Ti-Ga-Sn compound Ti6GaSn2 (#189) by r2SCAN+SOC -> cell volume per atom 18 Å^3/atom
rock-salt MgSe (Fm-3m) by LDA (remark: doubtful: it includes the strain energy of another functional's geometry) -> energy per atom referenced to the NiAs-type structure -22.58 meV/atom
Cu2IrGa (P4/mmm) by PET-OMAD-S (machine-learned potential) -> compression modulus 194 GPa
zirconium tantalum silicide ZrTaSi (#139) by TPSS -> DOS within ~0.2 eV of E_F 0.502 states/eV per atom
Ta-Zn compound Ta3Zn (#223) by PET-OMat-S (machine-learned potential) -> longitudinal sound speed in the polycrystalline material 3.897 km/s, S-wave velocity of the polycrystalline material 1.841 km/s, elastic Debye temperature θ_D 238.0 K
ZrAg2KCsS4 (#3), +1.2% biaxial strain in the (010) plane by r2SCAN -> cell volume per atom 29 Å^3/atom
lithium iridium bismuth oxide LiIrBi2O6 (#146) by MACE-MPA-0 (machine-learned potential) -> cell volume per atom 13 Å^3/atom
ordered NiIn0.25Al0.75 (#123) by PBEsol -> ΔE_f -0.5 eV/atom